Within PBEsol, a (130)-oriented Ti₃Al₆Ge surface (space group Cmmm, No. 65) is found to have a specific surface energy of 1.8 J m-2.

a (130)-oriented Lu₂NiSn₆ surface (space group Cmmm, No. 65) (without spin polarization) was studied in r2SCAN, where its specific surface energy equals 0.8 J m-2.

Within r2SCAN, the (10-11) surface of LaRuInH2 (space group P63/mmc) is found to have a specific surface energy of 1.1 J m-2.

Within r2SCAN, a (100)-oriented CuAu-ordered In₀.₅Al₀.₅As surface (space group P4̄m2, No. 115) is found to have a specific surface energy of 0.7 J m-2.